r²SCAN predicts that Ag3Au4Al2 in C2/m has an interband ε<sub>2</sub> at 3 eV of 7.6 and an interband ε<sub>2</sub> at 5 eV of 4.2. r²SCAN predicts that BMg<sub>2</sub>PPd<sub>6</sub> in P-1, no. 2 has an interband ε<sub>2</sub> at 0.5 eV of 41, an interband ε<sub>2</sub> at 0.75 eV of 32, an interband ε<sub>2</sub> at 1 eV of 27, an interband ε<sub>2</sub> at 1.25 eV of 22, an interband ε<sub>2</sub> at 1.5 eV of 19 and an interband ε<sub>2</sub> at 2 eV of 17.